DFT results

Q: What does BEEF-vdW on rev-vdW-DF2 geometries give for an ordered monolayer of the phosphonic acid C12H27O3P (R-PO(OH)2 → RPO3H* + H*, R = dodecyl, H* on a surface anion) on clean rutile GeO2(110) (remark: not checked against measurements; sensitive to the slab's thickness; a small difference, which magnifies errors; at one density or more, not every molecule is bonded to the surface; at one density or more, a proton has passed between the heads, so the equation gives their average form)?
A: The reaction energy per additional molecule as coverage goes from 3.74 to 4.20 nm⁻² (negative if favourable) is -2.3 eV.

Task: estimate the optB88-vdW on rev-vdW-DF2 geometries result for an ordered monolayer of the sulfonic acid C6H6O3S (R-SO3H → RSO3* + ½ H2, R = phenyl) on bare Al(111) (remark: not checked against measurements; a thicker slab binds a little more weakly; a small difference, which magnifies errors).
Answer: reaction energy per additional molecule as coverage goes from 3.63 to 4.15 nm⁻² (negative if favourable) -2.7 eV and reaction energy per additional molecule as coverage goes from 4.15 to 4.84 nm⁻² (negative if favourable) -2.5 eV